* Ba$_{5}$In$_{4}$Bi$_{5}$ (No. 104): r2SCAN+rVV10 ρ$_{calc}$ 7.15 g/cm3, decomposition energy (negative if stable) 9 meV atom⁻¹, cohesive energy of the solid 3.31 eV atom⁻¹, electronic DOS g(E$_{F}$) 0.61 per eV per atom